rev-vdW-DF2 predicts that the CH3N(C)CH2CN(CH)CH3 adsorbate on Ni(111) has a d(C_ads–Ni_surf), shortest of 1.80 Å, a d(N_ads–Ni_surf), shortest of 2.12 Å, a maximum C-N bond length within the adsorbate of 1.48 Å and a C-C bond length of the adsorbed species of 1.53 Å.